SrB2Se4 (space group I422) by G₀W₀@r2SCAN, before the exciton => computed QP gap Eg (G₀W₀, no e–h interaction) 3.12 eV
monocalcium aluminate (space group P2_1/m) by G₀W₀@r2SCAN, before the exciton => computed QP gap Eg (G₀W₀, no e–h interaction) 8.21 eV